First-principles data

Stillinger-Weber (force field) predicts that ordered Cd0.4Hg0.6S in R3m (uniaxial strain ∥ [1-100]: +2.4%) has an energy relative to the unstrained cell of 3.660 meV/atom and a uniaxial stress, positive in tension of 1.968 GPa. MACE-MPA-0 (machine-learned potential) predicts that ordered Ta0.5Nb0.5Mo in Pmmm (-2% isotropic strain within the (010) plane) has an energy relative to the unstrained cell of 14.49 meV/atom and a mean in-plane stress, positive in tension of -7.189 GPa. DFT-PBEsol predicts that ordered Hg0.4Zn0.6Te in I-4m2 (-3% isotropic strain within the (001) plane) has an energy relative to the unstrained cell of 10.15 meV/atom and a mean in-plane stress, positive in tension of -1.733 GPa. DFT-PBEsol predicts that Sb2O3 in Pccn (-1.5% uniaxial strain along [001]) has an energy relative to the unstrained cell of 1.169 meV/atom and a uniaxial stress, positive in tension of -1.382 GPa.